First-principles data

r²SCAN run on Zr6RuGe2 in P-62m finished: Zr–Ru nearest-neighbor distance = 2.65 Å, Zr–Ge nearest-neighbor distance = 2.88 Å
r2SCAN+U run on F9 K3 Ni1 Zn2 in P-3m1 finished: zinc electric field gradient (Vzz) = -0.022 ×10²¹ V/m², (Vxx − Vyy)/Vzz at the Zn site = 0.43, size of the Zn NMR quadrupolar coupling CQ = 0.066 MHz, highest zero-field quadrupole resonance frequency of the Zn nuclei = 0.019 MHz, nickel electric field gradient (Vzz) = 0.012 ×10²¹ V/m², (Vxx − Vyy)/Vzz at the Ni site = 0.29
HSE run on FrY2CuS4 in Cmcm finished: calculated smallest direct gap = 1.98 eV, calculated SOC-corrected band gap = 1.95 eV, calculated spin-orbit-corrected direct band-gap energy = 1.97 eV
r²SCAN run on Ba2 Np1 O6 Rb2 in C2/m finished: saturation magnetization = 0.048 T